Simulation summary

HSE06@PBE gives LuAlO3 in R32 a theoretical electronic band gap of 6.37 eV.